| Compound | Symmetry | Case | Method | Remark | Result |
|---|---|---|---|---|---|
| R-3m Bi2Te2Se(0001) on P63/mmc MoTe2(0001) | - | - | r²SCAN+rVV10 with HSE06 band edges | this method missed its lab check | valence band offset Ev(film) − Ev(substrate) -0.09 eV; conduction band offset Ec(film) − Ec(substrate) -1.05 eV |
| a-Bi22.4W11O66.6 | - | - | r2SCAN | a learned potential made the glass | static relative permittivity εr 23.222 |
| Sm3Rh | #62 | - | r2SCAN | - | distance to the convex hull 0.0 meV atom⁻¹ |
| NiIr2O6 | #136 | 193Ir Mössbauer spectroscopy | r2SCAN | - | (Vxx − Vyy)/Vzz at the Ir site 0.06 |